Calculated properties

r²SCAN+SOC gives a neutral missing aluminum atom (site 2 of 5) in ordered Ga0.375Al0.625P0.125As0.875 in Pm (32-atom supercell, elemental reference states) (remark: doubtful: it includes the strain energy of another functional's geometry) a formation energy E_f of 4.9 eV.